Calculated properties

Q: What does rev-vdW-DF2 give for a SiBr adsorbate on Si-terminated Mo3Si(110) bearing 11.8 O atoms nm⁻² (A = 1.35 nm²) (remark: the surface itself rearranges; the layer has a lower arrangement that the search missed)?
A: The shortest bond from adsorbate Si to surface Mo is 2.46 Å, the shortest bond from adsorbate Si to surface Si is 2.48 Å and the Si-Br bond length within the adsorbate is 2.21 Å.

Q: What does rev-vdW-DF2 give for SiH3 on CH3-precovered (6.5 nm⁻²) Si-terminated tetragonal MoSi2(112) (A = 1.24 nm²) (remark: the surface itself rearranges; the layer has a lower arrangement that the search missed; may include a further rebuilding of the surface)?
A: The shortest bond from adsorbate Si to surface Mo is 2.52 Å, the shortest bond from adsorbate Si to surface Si is 2.69 Å, the shortest bond from adsorbate H to surface Si is 1.77 Å and the longest Si-H bond length within the adsorbate is 1.61 Å.

Task: estimate the rev-vdW-DF2 result for SiH3 adsorbed on the Mo(110) surface with 1.7 preadsorbed acetylacetonate ligands per nm² (1.75 nm² cell, acac: acetylacetonate) (remark: an adsorbed state may be short-lived; the search may have missed a lower arrangement of the layer).
Answer: shortest bond from adsorbate Si to surface Mo 2.50 Å, shortest bond from adsorbate H to surface Mo 1.86 Å and longest Si-H bond length within the adsorbate 1.73 Å